{"compound": "AlZr₃N", "space_group": "Cmcm, No. 63", "method": "r2SCAN+rVV10", "magnetic moment [Bohr magnetons per atom]": 0.00}
{"compound": "AlZnCsSb₂", "space_group": "I4̄m2, No. 119", "method": "r²SCAN", "magnetic moment [Bohr magnetons per atom]": 0.00}
{"compound": "IrPbCa₂O₆", "space_group": "R3, No. 146", "method": "r²SCAN", "remark": "the magnetic order is undecided", "magnetic moment [Bohr magnetons per atom]": 0.00}
{"compound": "FeGeAs2", "space_group": "I-42d", "method": "GGA-PBE", "magnetic moment [Bohr magnetons per atom]": 0.00}
{"compound": "Li₂KP", "space_group": "R3̄m, No. 166", "method": "r²SCAN", "magnetic moment [Bohr magnetons per atom]": 0.00}
{"compound": "Fe₃Ta", "space_group": "P4̄m2, No. 115", "method": "r²SCAN", "magnetic moment [Bohr magnetons per atom]": 1.65}
{"compound": "TaPdPt", "space_group": "Ama2", "method": "r²SCAN", "magnetic moment [Bohr magnetons per atom]": 0.00}
{"compound": "TaEuBa₂O₆", "space_group": "Fm3̄m, No. 225", "method": "r²SCAN", "magnetic moment [Bohr magnetons per atom]": 0.60}
{"compound": "Ir₄KAs₂", "space_group": "Cmmm, No. 65", "method": "r²SCAN", "magnetic moment [Bohr magnetons per atom]": 0.00}
{"compound": "NHS₂F₆", "space_group": "P1, No. 1", "method": "r2SCAN+D4", "magnetic moment [Bohr magnetons per atom]": 0.00}
{"compound": "P₂TeSBr₄", "space_group": "P1, No. 1", "method": "r2SCAN+D4", "magnetic moment [Bohr magnetons per atom]": 0.00}
{"compound": "AlPt₄Y", "space_group": "Cmmm, No. 65", "method": "r²SCAN", "magnetic moment [Bohr magnetons per atom]": 0.00}